At the r²SCAN level, the (11-20) surface of Al3BC3 (R3c) shows an ionization potential of 4.73 eV.
According to r²SCAN, Mn7W(PO4)12 (P1) has a bulk modulus of 80 GPa.
According to r²SCAN, KCo26Ni (P-3) has a volume of 12.7 Å³ per atom.
At the r2SCAN+rVV10 level, Cs2CaZrO4 (P2/c) shows a volume of 17.4 Å³ per atom.
At the r²SCAN level, the (2 0 1) face of LaFe4P2 (P4_2/mnm) shows a work function of 3.54 eV.
According to r²SCAN, Zr2AlN (Cmcm) has a density of 5.84 g/cm³, an energy above competing phases of 53 meV/atom, a cohesive energy of 6.15 eV/atom and a states at Fermi level of 0.37 per eV per atom.
At the HSE level, Ba16Sr7HgU8O48 (I4/mmm) shows a formation energy of -3.07 eV per atom.
At the r2SCAN+rVV10 level, Cs2MgS3 (P-1) shows a formation energy of -1.31 eV per atom.
At the r²SCAN level, the (01-12) face of CoHfN2 (P3m1) shows a surface energy of 1.62 J/m².
According to r²SCAN, Hf31WO64 (P-42m) has a volume of 11.1 Å³ per atom.
At the r²SCAN level, Y2Ir2Se (I4/mmm) shows a density of 9.88 g/cm³, a cohesive energy of 6.20 eV/atom and a states at Fermi level of 0.478 per eV per atom.
At the r²SCAN level, the (1 0 2) face of LaTi3NbN5 (Pmm2) shows a surface energy of 1.63 J/m².
According to r²SCAN, Ag2SiTe3 (Cc) has a bulk modulus of 42 GPa.
At the r2SCAN+rVV10 level, LaTeBr (Pnma) shows a density of 5.34 g/cm³, an energy above competing phases of 62 meV/atom and a cohesive energy of 4.76 eV/atom.
According to HSE, SrLaInSiO6 (R3) has a theoretical least direct gap of 5.21 eV.
At the the study of adsorption in BEEF-vdW (on RPBE's structures) level, the (001) surface of Nb3Pd2Pt6Au (C2/m) (slab: large) shows a spread of the adsorption energy of H over BEEF-vdW's ensemble of 0.09 eV, a spread of the adsorption energy of OH over BEEF-vdW's ensemble of 0.15 eV and a spread of the adsorption energy of H less that of OH over BEEF-vdW's ensemble of 0.17 eV.
At the r²SCAN level, InGa2AlO6 (C2/m) shows a density of 5.68 g/cm³ and a cohesive energy of 5.16 eV/atom.
At the HSE level, Be2AlSi2N5 (P2_1) shows a theoretical band gap of 6.33 eV.
At the r2SCAN+rVV10 level, Ga3Al2O6(AsO4) (Pmn2_1) shows a density of 4.24 g/cm³, an energy above competing phases of 58 meV/atom and a cohesive energy of 5.32 eV/atom.
At the r²SCAN level, the (41-50) face of TlTa6Se8 (P-6) shows a surface energy of 0.77 J/m².
According to RPBE against the same mixture relaxed again, Pt3SnBi2 (P6_3/mmc) (compare: mixture) has an energy in RPBE above the mixture of its competing phases of 22 meV per atom.
At the r²SCAN level, the (1 1 2) face of Ni2CuSi (I4/mmm) (spin-restricted) shows a work function of 5.01 eV.
At the the study of adsorption in HSE06 (starting from r2SCAN's structures) level, the (01-12) surface of Sc3Hf4TaN8 (R-3m) shows an adsorption energy of N by HSE06 of -0.20 eV.
According to band alignment in G0W0 (on r2SCAN's bands), the (101) surface of NaLiAl2Te4 (I-4) (against: water) (remark: from the mean of two faces 0.6 eV apart) has an ionisation energy by G0W0 of 6.75 eV, an electron affinity by G0W0 of 2.89 eV, a margin for making hydrogen at pH 7 by G0W0 of 1.14 eV, a margin for making oxygen at pH 7 by G0W0 of 1.50 eV and a limiting margin for splitting neutral water by G0W0 at the most stable face of 1.14 eV.
According to r²SCAN, Ba7HgTe7 (P4/nmm) has a density of 5.30 g/cm³, an energy above competing phases of 22 meV/atom and a cohesive energy of 3.99 eV/atom.
At the r²SCAN level, ordered Hf0.5ZrTi0.5Si3Se (Pmma) shows a shear modulus of 73 GPa and a Young's modulus of 174 GPa.
At the r²SCAN level, Sc3HfN (R-3m) shows a states at Fermi level of 0.556 per eV per atom.
At the r²SCAN level, Mn2Co2Ni2SnGe (Amm2) shows a largest atomic moment of 3.67 μB, a magnetisation of 1.24 T, a size of the spin polarisation at Fermi level of 24 % and a lead of parallel spins over the best other order of 62 meV per magnetic atom.
At the r2SCAN+rVV10 level, ordered NaSn1.5Ge0.5As2 (Cm) shows a volume of 24.6 Å³ per atom.
According to r²SCAN, In5As4P (P21) has a formation energy of -0.38 eV per atom.
At the HSE level, Ac2Si2S7 (P2_1/c) shows a theoretical band gap of 3.50 eV.
According to r2SCAN+D4, VSbO4 (P2_1/m) has a volume of 15.6 Å³ per atom.